α-cristobalite SiO2(101) with 4.9 single silanols per nm², band of the Si-O stretch of OH bonded to Si (mixed with the bend of OH bonded to Si; motion of the slab's own bonds; 6 modes per cell) at the reacting site after the step O-SiMe3* + [AlMe2(OiPr)]2 → O-Al2Me3(OiPr)2* + SiMe4 (earlier: SiMe3(NMe2) binds at O-H and loses NMe2 as HNMe2), 1.6 nm² cell by r2SCAN+rVV10 (remark: such values missed their lab check in r2SCAN+rVV10; the product may have lower forms) → mean harmonic wavenumber weighted by IR intensity 920 1/cm, harmonic frequency ω of the deuterated analog (D for H) 844 1/cm